In the lab, GeO2 (amorphous, vitreous) shows a Poisson's ratio of 0.197 (298 K). When α-cristobalite germanium dioxide is calculated with HSE06 (remark: doubtful: two programs disagree under PBEsol), the isotropic Poisson ratio (VRH) is 0.021. We ran HSE06 on Sr₂LuFeO₆ [Fm3̄m, cubic] and found that its isotropic Poisson ratio (VRH) is 0.278, its vL (polycrystal) is 6.316 km/s, its polycrystalline shear wave velocity is 3.505 km/s and its elastic Debye temperature θD is 498.2 K. When Pd₇Ag [Fm3̄m, cubic] is calculated with r²SCAN, the isotropic Poisson ratio (VRH) is 0.383, the vL (polycrystal) is 4.449 km/s, the polycrystalline shear wave velocity is 1.938 km/s and the elastic Debye temperature θD is 263.2 K. We ran HSE06 on Cs₂TlAlCl₆ [Fm3̄m, cubic] and found that its isotropic Poisson ratio (VRH) is 0.329, its vL (polycrystal) is 2.851 km/s, its polycrystalline shear wave velocity is 1.441 km/s and its elastic Debye temperature θD is 151.6 K.